Calculated properties

r²SCAN+rVV10 run on β-Si3N4(0001) with 6.0 NH2 and 6.0 NH per nm², reaction N-Zr(NH2)(NMe2)2* + NH3 → N-Zr(NH2)2(NMe2)* + HNMe2 (co-reactant's ligand exchange; following N-H* + Zr(NMe2)4 → N-Zr(NMe2)3* + HNMe2 and then N-Zr(NMe2)3* + NH3 → N-Zr(NH2)(NMe2)2* + HNMe2; the grafted Zr is bonded to one NH and one NH2 of the surface), 1.50 nm² cell (remark: not checked against measurements) finished: reaction energy (from the separated reactants to the separated products) = 0.42 eV, reaction energy (from the separated reactants to the separated products, at the best site found) = 0.22 eV, reaction energy (from the separated reactants to the adsorbed products, before desorption) = -0.48 eV, desorption energy of the gaseous product = 0.90 eV
rev-vdW-DF2 run on reaction acac* → CH3C(O)CHC(CH2)O* + H* on Al/Cu-terminated η2-CuAl(001) (axes b < c < a), acac: acetylacetonate finished: C-H distance in the transition state (breaking bond) = 1.64 Å, magnitude of the transition state's imaginary frequency (rigid slab) = 834 cm-1, net Bader charge on the adsorbate in the transition state = -2.10 e, zero-point correction to the forward barrier = -0.18 eV
r²SCAN+rVV10//rev-vdW-DF2 run on Ir(hfac)(CO)2 adsorbed on Ir(211) precovered with 7.7 CO per nm², 1.82 nm² cell, hfac: hexafluoroacetylacetonate (remark: the same calculation in rev-vdW-DF2 missed its lab check on clean surfaces; it may split as it lands) finished: adsorption energy (negative if bound) = -2.22 eV
transition-state theory on RPBE//r²SCAN+rVV10 run on (101)-oriented alpha-cristobalite SiO2 with a silanol number of 4.9 OH/nm2 (all single silanols), reaction O-Ti(C5H5)(NMe2)2* + NH3 → O-Ti(C5H5)(NH2)(NMe2)* + HNMe2 (co-reactant's ligand exchange; following O-H* + TiCp(NMe2)3 → O-Ti(C5H5)(NMe2)2* + HNMe2; the grafted Ti is bonded to one O of the surface), 1.63 nm² cell (remark: r2SCAN+rVV10 missed its lab check on barriers; a higher saddle may lie on the way) finished: log10 of the rate constant of crossing the barrier in s⁻¹ (from the adsorbed state, 300 °C) = -0.8, log10 of the rate constant of crossing the barrier in s⁻¹ (from the adsorbed state, 400 °C) = 1.0
r²SCAN on HSE06 geometries run on ordered Hf0.5Zr0.5O2 (Pc), aluminum on the zirconium site next to a hydrogen interstitial defect, polar orthorhombic phase, Hf and Zr in alternate (001) planes, charge +1, spin 1/2, about C1 symmetry, nucleus: O with 2 Zr at 2.09 to 2.21 Å, 1 Hf at 2.19 Å and 1 O at 2.28 Å, 2.28 Å from the atom with the most spin (remark: a lower, rearranged state exists; in a test radical the isotropic part was over 25% off the all-electron value) finished: isotropic ¹⁷O hyperfine coupling a = -68.1 MHz, axial ¹⁷O hyperfine coupling b (A∥ = a + 2b) = -55.3 MHz
HSE run on monoclinic ZrO2 (P21/c), Sc on Zr's site next to Ti on Zr's site, charge 0, spin 1/2, about C1 symmetry, nucleus: Sc with 7 O at 2.12 to 2.34 Å, part of the defect, 2.19 Å from the atom with the most spin (remark: not checked against measurements; a lower, rearranged state exists) finished: quadrupole coupling eQVzz/h of ⁴⁵Sc = 16.0 MHz, field-gradient asymmetry η = 0.22
r²SCAN+rVV10//rev-vdW-DF2 run on surface step Al(CH3)I2* → AlI2* + CH3* on Al-terminated ZrAl3(110) with the D0₂₃ structure (remark: the same calculation in rev-vdW-DF2 missed its lab check) finished: activation barrier from the adsorbed reactant = 0.03 eV, energy of the transition state relative to the gas-phase reactant = -2.05 eV
r²SCAN ΔSCF run on B3 AlAs, tellurium on the arsenic site next to a vacant aluminum site, charge -2, atom: Te with 3 Al at 2.63 Å, part of the defect (remark: such values missed their lab check, which had only other elements; one k-point can split like atoms by about 0.3 eV; less sure, as charge may have moved towards the hole) finished: core-level Te 3d binding-energy shift (relative to Te on As's site at charge +1) = -1.57 eV, final-state (screening) part of the Te 3d shift (relative to Te on As's site at charge +1) = 0.03 eV
r²SCAN on r²SCAN+rVV10 geometries run on amorphous Ta2O5 with 4.7 OH per nm², N atom (in C12H29N3Ta; bonded to C and Ta) of the adsorbed product of the step O-H* + Ta(NtBu)(NEt2)3 → O-Ta(NtBu)(NEt2)2* + HNEt2, coverage 0.79 per nm² (remark: one small patch, and a learned potential made the glass; the surface is metastable, as it has a lower form; the product may have lower forms) finished: Bader charge of N (ground state) = -1.27 e, Bader charge of N (with the core hole, counting its charge) = -1.14 e, adsorbate's gain of Bader electrons with the core hole (which overstates the charge transfer) = 0.17
r²SCAN with half a core hole run on amorphous gallium-zinc oxide (2:1 Ga:Zn), O atom (of a hydroxyl; neighbours Ga at 1.90 Å (which has 4 O), Ga at 1.93 Å (4 O); H at 1.000 Å; 1.0 Å from the defect) at interstitial H (charge +1; as a hydroxyl; nearest metals Ga at 2.4 Å, Zn at 2.5 Å, Ga at 2.5 Å, Ga at 2.6 Å and Zn at 3.3 Å) (remark: such values missed their lab check; a learned potential made the glass) finished: shift of the onset of the O K-edge absorption (relative to the same atom without the defect) = 2.33 eV, shift of the centroid of the O K-edge absorption (relative to the same atom without the defect) = 1.80 eV
PBEsol ΔSCF on r²SCAN+rVV10 geometries run on bare Co(0001), Cl atom (bonded to W) of intact adsorbed WCl5, coverage 1.19 per nm² (remark: its lab check passed, but had no case like this; a charge-transfer final state, so the main line may lie higher) finished: core-level Cl 2p3/2 binding energy (from the Fermi level, calibrated to one measured line) = 197.86 eV
LAK on r²SCAN geometries run on amorphous In-Zn oxide (In:Zn = 1:2), O atom (of a hydroxyl; neighbours Zn at 2.05 Å (which has 4 O), Zn at 2.12 Å (4 O), In at 2.25 Å (6 O); H at 0.971 Å; 0.97 Å from the defect) at interstitial H (charge +1; as a hydroxyl; nearest metals Zn at 2.4 Å, Zn at 2.5 Å, In at 2.7 Å, In at 2.7 Å and Zn at 3.0 Å) (remark: such values missed their lab check; a learned potential made the glass) finished: quadrupole coupling C_Q of ¹⁷O = -6.13 MHz, field-gradient asymmetry η = 0.22